Simulation summary

hybrid DFT (HSE06) gives C on Si's site next to interstitial H in α-quartz SiO2 in P3221 (net spin 1 μB at charge 0 and 0 μB at charge -1, in a metastable form at charge 0) (remark: one charge is never the lowest (negative U); such energies were too low in their lab check) a classical (Franck-Condon) emission energy for radiative electron capture at charge 0 of 0.24 eV, a vertical excitation energy from the defect level to the CBM, initial charge state -1 of 5.53 eV, a vertical emission energy for radiative hole capture at charge state -1 of 2.30 eV and a vertical hole photoionization energy of the defect in charge state 0 of 7.58 eV.
DD-r2SCAN predicts that Va_B in cubic boron nitride (net spin 1 μB at charge -2 and 0 μB at charge -3) (remark: such values missed their lab check) has a classical (Franck-Condon) emission energy for radiative electron capture at charge -2 of 2.12 eV, a vertical excitation energy from the defect level to the CBM, initial charge state -3 of 3.37 eV, a vertical emission energy for radiative hole capture at charge state -3 of 3.31 eV and a vertical hole photoionization energy of the defect in charge state -2 of 4.56 eV.
DD-r2SCAN predicts that Nb on Hf's site next to Si on Hf's site in monoclinic HfO2 in P21/c (net spin 1 μB at charge 0 and 2 μB at charge -1, in a metastable form at charge 0) (remark: the host also self-traps holes; such values missed their lab check) has a vertical emission energy for radiative hole capture at charge state -1 of 3.74 eV and a vertical hole photoionization energy of the defect in charge state 0 of 5.62 eV.
DD-r2SCAN predicts that the La_Zr-Va_O associate in ordered Hf0.5Zr0.5O2 in Pc (on the O site with 1 Hf + 2 Zr neighbours at a mean 2.11 Å, net spin 1 μB at charge 0 and 0 μB at charge -1) (remark: the host also self-traps holes; such values missed their lab check) has a vertical emission energy for radiative hole capture at charge state -1 of 4.13 eV and a vertical hole photoionization energy of the defect in charge state 0 of 5.82 eV.
hybrid DFT (HSE06) gives Mg_Ti in tetragonal STO in I4/mcm (net spin 1 μB at charge -1 and 0 μB at charge -2) (remark: one charge is never the lowest (negative U); depends on the cell's size; may include a distortion of the host itself; such energies were too low in their lab check) a classical (Franck-Condon) emission energy for radiative electron capture at charge -1 of 1.66 eV and a vertical hole photoionization energy of the defect in charge state -1 of 1.70 eV.
HISS predicts that vanadium (V, which isn't a vacancy) on Hf's site in HfSiO4 in I41/amd (net spin 0 μB at charge +1 and 1 μB at charge 0) (remark: such values missed their lab check) has a classical (Franck-Condon) emission energy for radiative electron capture at charge +1 of 6.19 eV, a vertical excitation energy from the defect level to the CBM, initial charge state 0 of 8.03 eV, a vertical emission energy for radiative hole capture at charge state 0 of 0.18 eV and a vertical hole photoionization energy of the defect in charge state +1 of 2.01 eV.
HISS gives F on O's site in wurtzite BeO in P63mc (net spin 1 μB at charge 0 and 0 μB at charge -1) (remark: one charge is never the lowest (negative U); such values missed their lab check) a classical (Franck-Condon) emission energy for radiative electron capture at charge 0 of 0.29 eV, a vertical excitation energy from the defect level to the CBM, initial charge state -1 of 5.26 eV, a vertical emission energy for radiative hole capture at charge state -1 of 5.58 eV and a vertical hole photoionization energy of the defect in charge state 0 of 10.55 eV.
DD-r2SCAN gives the Ti_In-Va_In associate in bixbyite indium(III) oxide in Ia-3 (on the In site with 6 O neighbours at a mean 2.18 Å and the In site with 6 O neighbours at a mean 2.19 Å, net spin 1 μB at charge -1 and 0 μB at charge -2, in a metastable form at charge -1) (remark: one charge is never the lowest (negative U); the host also self-traps holes; such values missed their lab check) a vertical emission energy for radiative hole capture at charge state -2 of 0.93 eV and a vertical hole photoionization energy of the defect in charge state -1 of 3.26 eV.
DFT (r2SCAN) gives vanadium (V, which isn't a vacancy) on Ga's site in zinc-blende GaP in F-43m (net spin 2 μB at charge 0 and 3 μB at charge -1) (remark: such energies were too low in their lab check) a classical (Franck-Condon) emission energy for radiative electron capture at charge 0 of 0.24 eV, a vertical excitation energy from the defect level to the CBM, initial charge state -1 of 0.58 eV, a vertical emission energy for radiative hole capture at charge state -1 of 1.27 eV and a vertical hole photoionization energy of the defect in charge state 0 of 1.61 eV.
DD-r2SCAN predicts that the H_i-H_i associate in beta-silicon nitride in P63/m (net spin 1 μB at charge -1 and 0 μB at charge -2, in a metastable form at charge -1) (remark: one charge is never the lowest (negative U); the pair isn't bound at some charges; such values missed their lab check) has a classical (Franck-Condon) emission energy for radiative electron capture at charge -1 of 2.08 eV, a vertical excitation energy from the defect level to the CBM, initial charge state -2 of 4.98 eV, a vertical emission energy for radiative hole capture at charge state -2 of 1.97 eV and a vertical hole photoionization energy of the defect in charge state -1 of 4.87 eV.
DFT (r2SCAN) predicts that the B_C-Va_Si associate in 4H-silicon carbide (on the hexagonal site of Si and the quasi-cubic site of C, net spin 2 μB at charge -1 and 1 μB at charge -2) (remark: the same atoms are lower as another defect; such energies were too low in their lab check) has a classical (Franck-Condon) emission energy for radiative electron capture at charge -1 of 0.32 eV, a vertical excitation energy from the defect level to the CBM, initial charge state -2 of 0.93 eV, a vertical emission energy for radiative hole capture at charge state -2 of 1.67 eV and a vertical hole photoionization energy of the defect in charge state -1 of 2.29 eV.
hybrid DFT (HSE06) predicts that C_i in diamond (carbon) (net spin 1 μB at charge +1 and 0 μB at charge 0) (remark: the spin is unsure; may be a broken-symmetry spin state; such energies were too low in their lab check) has a classical (Franck-Condon) emission energy for radiative electron capture at charge +1 of 4.03 eV, a vertical excitation energy from the defect level to the CBM, initial charge state 0 of 4.42 eV, a vertical emission energy for radiative hole capture at charge state 0 of 0.88 eV and a vertical hole photoionization energy of the defect in charge state +1 of 1.27 eV.